Computed values

1. tetragonal Pt5HgP [P4/mmm]: PBEsol net magnetic moment μ 0.00 μ_B/atom